Computed values

Ge (space group Fd-3m, No. 227), H interstitial at the (111) coherent twin boundary, q = +1 by HSE06 on r2SCAN geometries (VASP) (remark: not checked against measurements) => segregation energy at the lowest-energy site in the fault (negative = bound) -0.084 eV
the reaction SiClF* → SiCl* + F* on Si-terminated tetragonal MoSi2(112) by harmonic transition-state theory on rev-vdW-DF2 (remark: this method missed its lab check on barriers; the saddle has no imaginary mode on a rigid slab; the surface itself rearranges) => log10(k1/s⁻¹), forward step, T = 200 °C 5.3, log10(k1/s⁻¹), forward step, T = 300 °C 6.5, log10(k1/s⁻¹), forward step, T = 400 °C 7.4
α-cristobalite SiO2(101) with 4.9 Cl per nm², tricarbonyl(trimethylenemethane)ruthenium adsorbed, 1.63 nm² cell by transition-state theory on HSE06-D3(BJ)//r2SCAN+rVV10 (remark: not checked against measurements) => log10 of the rate constant for non-dissociative desorption in s⁻¹ at 150 °C 12.6
clean (110) facet of Mo, reaction HfCp(NMe2)3 → C11H22HfN3* + H* (by C-H scission; HfCp(NMe2)3 = (cyclopentadienyl)tris(dimethylamido)hafnium), 1.12 nm² supercell by r2SCAN+rVV10 (remark: crowded by its periodic images) => dTS(C–H) of the bond cleaved in the reaction 1.49 Å, lower limit on the imaginary-mode wavenumber at the TS 1130 cm^-1, zero-point energy of the transition state less that of the separated reactants -0.14 eV
MnP-type NiSi(010) roughened by a compact island of about half a monolayer of its own atoms, 114 Å² surface cell by r2SCAN + Boltzmann transport (remark: this method missed its lab check on pure metals) => 1 - p (0 for a specular surface) 0.838, ⟨Δρ·d⟩ per surface, average over current directions, thick film 18.17 μΩ cm nm, (ρ − ρ_bulk)·d per surface of a thick film, current parallel to [100] 13.71 μΩ cm nm, (ρ − ρ_bulk)·d per surface of a thick film, current parallel to [001] 22.64 μΩ cm nm
amorphous indium-gallium oxide (1:1 In:Ga), O atom (neighbours In at 2.16 Å (which has 5 O), In at 2.17 Å (4 O), In at 2.31 Å (6 O), In at 2.48 Å (6 O); 2.54 Å from the defect) at an O vacancy (charge +1; the missing O was bonded to 3 In; nearest metals In at 2.0 Å, In at 2.0 Å, In at 2.4 Å, Ga at 3.2 Å and In at 3.5 Å) by r2SCAN meta-GGA (remark: a learned potential made the glass; this form is never the stable one in HSE06) => l = 0 component of the spin population in the atom's PAW augmentation sphere 0.008 electrons, p-orbital spin population in the atom's PAW sphere 0.048 electrons
the gas-phase silylation TiCl4 + Si2H6 → Ti(SiH3)Cl3 + SiH3Cl by ωB97X-D3(BJ) => Δ‡S at 298 K and 1 bar (singlet PES, referenced to separated reactants) -158.0 J/(mol K), zero-point energy correction to the activation enthalpy from separated reactants (singlet pathway) 6.6 kJ mol⁻¹
CuAu-I AlGaAs2, interstitial Na (Na(i)), chemically ordered alloy by r2SCAN with HSE06 band edges (remark: a lower state may be missing; the carriers may be the host's own; a further charge may be stable) => sole stable charge state 1 e
α-Rh2As, r2SCAN-relaxed structure by PBEsol + Boltzmann transport with a constant relaxation time (remark: the same calculation in r2SCAN missed its lab check on Hall coefficients for a constant mean free path) => ordinary RH (295 K, B → 0) 2.22 ×10⁻¹⁰ m³/C
gaseous IrF4, name: iridium tetrafluoride by ωB97M-V without VV10//ωB97X-D3(BJ) => permanent electric dipole moment 0.00 D
melt-quenched amorphous InGaZnO4 (quench rate 3 K/ps), O atom (bonded to 1 In and 2 Ga; to 2 In and 1 Ga without the defect; 3.96 Å from the defect) at an O vacancy (charge +2; the missing O was bonded to 2 In, 1 Ga and 1 Zn; nearest metals Zn at 2.0 Å, In at 2.4 Å, Ga at 2.6 Å, In at 2.8 Å and Zn at 3.2 Å) by r2SCAN meta-GGA (remark: such values missed their lab check; a learned potential made the glass) => ¹⁷O C_Q 3.49 MHz, ηQ 0.52
Si3Ge (P-4m2) containing 1.5×10²¹ Bi atoms/cm³ in place of 12.5% of the Ge atoms, long-range-ordered alloy, regularly spaced neutral dopants, constrained to the pristine r2SCAN cell by r2SCAN meta-GGA (remark: not checked against measurements; rough, as the carriers share unlike valleys) => mean normal strain (εxx + εyy + εzz)/3 on freeing the cell 0.612 %, c-axis lattice strain upon cell relaxation 0.764 %, stress-free strain perpendicular to c 0.536 %, linear lattice strain per unit dopant concentration 4.06 Å^3, calculated bandgap variation arising from impurity-induced lattice strain alone 0.029 eV
the gas-phase ion-pair formation e⁻ + CuCl(py) → CuCl⁻ + pyridine⁺ + e⁻, py: pyridine by PBE0-D3(BJ)//ωB97X-D3(BJ) (remark: not checked against measurements) => thermochemical threshold at 0 K 9.48 eV
otherwise bare GaN(10-10), reaction C2H5* + H* → C2H6(g) (recombinative desorption) at two bonded surface atoms (Ga-C2H5 and N-H), 1.32 nm² surface cell by rev-vdW-DF2//r2SCAN+rVV10 (remark: r2SCAN+rVV10 missed its lab check on barriers) => activation energy 2.33 eV, barrier for the back reaction of the adsorbed products 1.07 eV
bare Pt(111), reaction Mo(cht)(CO)3 → C10H7MoO3* + H* (by C-H scission; Mo(cht)(CO)3 = tricarbonyl(cycloheptatriene)molybdenum), 1.07 nm² cell, gas at 10 Pa by transition-state theory on r2SCAN+rVV10 (remark: this method missed its lab check on sticking probabilities; a lower, reacted state exists; crowded by its periodic images; its electronic state is in doubt; the adsorbed molecule has a nearly broken bond) => Arrhenius activation energy of the reaction from the adsorbed state at 250 °C 1.07 eV, log10(ν / s⁻¹) of the reaction out of the adsorbed state at 250 °C 14.0, log10[k(250 °C)/s⁻¹] for the adsorbed precursor state reacting 3.7
tantalum-doped β-Ga2O3 (C2/m) at a doping level of 9.5×10²⁰ cm⁻³ (2.5% of the gallium sites), neutral dopant in a periodic supercell, site coordinated by 6 O, undoped r2SCAN lattice parameters, without SOC by LAK on r2SCAN geometries (remark: the same calculation in HSE06 missed its lab check) => ΔEBM (pristine host, rigid-band model, equal electron density) 1.027 eV, electron effective mass from the plasma frequency (undoped host, rigid bands, same n) 0.427 mₑ, rigid-band unscreened plasma energy of the pristine host at equal electron density 1.75 eV
diamond cubic Si (space group Fd-3m, No. 227), O–O defect pair (O(i)–O(i)), charge 0, Cs symmetry, local vibrational mode: the 3rd highest of 4 by RPBE at r2SCAN's lattice => harmonic vibrational frequency (64-site supercell, single k-point) 686 cm^-1
acetic acid adsorbed on Si0.5Ge0.5(100)-(2×1), with one H on each dimer atom, adsorbed without dissociation, 0.82/nm² by RPA+rSE@PBEsol//r2SCAN+rVV10 (remark: not checked against measurements; one random arrangement of the alloy; at best metastable, as a reacted form is lower in r2SCAN+rVV10) => adsorbate binding energy Eb (more negative = stronger binding) -0.39 eV
AlF3 (bulk) (space group R-3c), etch reaction AlF3(s) + 2 CH4(g) → AlF(CH3)2(g) + 2 HF(g) by ωB97M-V//r2SCAN+rVV10 (remark: only r2SCAN+rVV10 has a lab check's verdict) => net reaction energy per atom removed 6.92 eV
tetragonal (P42/nmc) HfO2 with Y on 12.5% of the cation sites and compensating vacancies on 3.12% of the O sites, stress-free, one quasi-random Hf28Y4O62 cell by DFT (PBEsol) (remark: the same calculation in r2SCAN+rVV10 missed its lab check; the tetragonal cell is distorted, and is tetragonal only on average) => relative energy with respect to the ferroelectric Pca2_1 phase -9.3 meV per formula unit
anatase TiO2 (space group I41/amd), interstitial H by DD-RSH-CAM (remark: this method missed its lab check on levels) => photoluminescence linewidth at room temperature for recombination of a valence-band hole with the defect in charge state 0 0.70 eV
baddeleyite-type HfO2, Ca dopant on a Hf site (Ca(Hf)), N↑ − N↓ equivalent to 1 μB at q = -1 and 0 μB at q = -2 by HSE06 hybrid DFT (remark: one charge is never the lowest (negative U)) => generalised configuration coordinate offset ΔQ between the -1 and -2 charge states 3.08 amu^½ Å, maximum atomic displacement between charge states -1 and -2 0.17 Å
adsorbed XeF2 on a fluorinated wz-ZnO (10-10) surface carrying 11.9 F atoms per nm², adsorbed without dissociation, 0.75/nm² by HSE06-D3//r2SCAN+rVV10 (remark: not checked against measurements; the surface is metastable, as it has a lower form; at best metastable, as a reacted form is lower in r2SCAN+rVV10) => adsorbate binding energy Eb (more negative = stronger binding) -0.62 eV
zinc-blende GaP (space group F-43m), Sb on P's site, neutral by DFT (PBEsol) => diagonal element of the isotropic on-site force-constant matrix of Sb 12.2 eV/Å²
amorphous Al2O3 with 7.2 F per nm², ligand transfer F* + HCl → Cl* + HF, which hands Cl to a top Al atom (originally bonded to 2 O and 2 F), 1.11 nm² cell by ωB97M-V//r2SCAN+rVV10 (remark: r2SCAN+rVV10 missed its lab check on barriers; a lower path may exist; one patch of a glass that a learned potential made; the barrier may be largely the molecule's release from another site; the surface is metastable, as it has a lower form) => ΔE‡ relative to the adsorbed state 0.87 eV, ETS − E_separated reactants 0.29 eV, ETS − E_products(ads) 0.53 eV, maximum energy climb along the path through desorption, from any state to a later one 0.87 eV
Ta (space group Im-3m, No. 229), strained along the (100) plane normal, no lateral cell relaxation by r2SCAN meta-GGA (remark: past the first instability in r2SCAN) => volume change at 57% tensile strain 57.0 %, volume change at 60% tensile strain 60.0 %, volume change at 63% tensile strain 63.0 %, volume change at 66% tensile strain 66.0 %, volume change at 69% tensile strain 69.0 %
amorphous Si3N4 with 4.3 NH2 and 4.3 NH per 100 Å² of surface, reaction [CHO2]* + Mo(CO)6 → [CHO2]Mo(CO)5* + CO at a full inhibitor layer of HCOOH (bound by HCOOH + NH2* → CHO2* + NH3; 4.3 per nm²), less one molecule per cell,, 1.16 nm² supercell by r2SCAN+rVV10 (remark: one patch of a glass that a learned potential made; the slab has a lower form) => reacting Mo-O distance at the transition state 2.71 Å, reacting Mo-C distance at the transition state 2.93 Å
hydroxylated m-ZrO2(-111) surface (4.5 bridging OH/nm²), reaction [C6H5N]H* + Ru(EtCp)2 → [C6H5N]Ru(EtCp)* + EtCpH (Ru(EtCp)2 = bis(ethylcyclopentadienyl)ruthenium) at a full inhibitor layer of aniline (bound by aniline + OH* → C6H6N* + H2O; 2.3 per nm²), less one molecule per cell,, 1.33 nm² supercell by r2SCAN+rVV10 (remark: not checked against measurements) => energy of the transition state with respect to the separated reactants 1.81 eV, ΔE‡ (from the adsorbed state) 3.00 eV, reaction energy to the adsorbed products, relative to the separated reactants 1.22 eV, net reaction energy with reactants and products at infinite separation 0.94 eV
Al in place of one Rh atom 0.8 Å below the Si-terminated MnP-type RhSi(011) surface, axes b < a < c by rev-vdW-DF2 => Al z-coordinate relative to the top atoms of the clean slab (positive towards vacuum) -0.78 Å, displacement Δr of Al from its nominal lattice site 0.22 Å, shortest Al–Si distance 2.49 Å, shortest Al–Rh distance 2.67 Å, partial charge on Al from Bader analysis 1.76 e, maximum displacement of the host atoms 0.34 Å
amorphous Ga2O3, O atom (bonded to 4 Ga; 2.29 Å from the defect) at interstitial H (charge -1; as a hydroxyl; nearest metals Ga at 2.4 Å, Ga at 2.5 Å, Ga at 2.5 Å, Ga at 2.6 Å and Ga at 2.9 Å) by r2SCAN meta-GGA (remark: such values missed their lab check; a learned potential made the glass; metals trap two of the electrons, and in HSE06 such forms are almost never as stable as charge +1) => ¹⁷O C_Q 4.49 MHz, ηQ 0.45
gas-phase dissociative electron attachment e⁻ + Ta(NtBu)(NMe2)3 → Ta(NtBu)(NMe2)2⁻ + NMe2 by B2GP-PLYP-D3(BJ)//ωB97X-D3(BJ) (remark: not checked against measurements) => thermochemical threshold at 0 K 3.58 eV
Ir (space group Fm-3m, No. 225), O–O complex, with each O sitting off-centre in its own Ir vacancy,, 108-site supercell, 2.29 Å apart, on lattice sites 2.72 Å apart, sharing no host neighbours, one O beside 2 Ir, one O beside 3 Ir by r2SCAN meta-GGA => change in relaxation volume upon pair formation 0.0 Å^3, maximum host-atom displacement 0.14 Å, Bader charge on O (lower of 2 distinct values) -0.77 e, higher of the 2 distinct O Bader charges -0.73 e, distance from oxygen to the closest iridium atom (lesser of 2 distinct values) 1.91 Å, d_min(O–Ir), higher of 2 distinct values 1.98 Å